Simulation summary

cubic indium(III) arsenide (F-43m), substitutional cobalt on the indium site (Co<sub>In</sub>), charge state -1, 3 unpaired electrons by r2SCAN → Co-As bond length (4 nearest As atoms) 2.42 angstrom